At the r2SCAN+rVV10 level, a free-standing (011) film of 8 cation layers cut from monoclinic (P21/c) Hf0.5Zr0.5O2 (Hf and Zr in alternate planes, with 1 × (O replaced by 2 F) on each face per 38 Å² cell) (remark: not checked against measurements) shows a mean cation Bader charge in cation layer 7 (counted from the face with the higher vacuum level) of 2.67 e and a mean cation Bader charge in cation layer 8 (counted from the face with the higher vacuum level) of 2.67 e.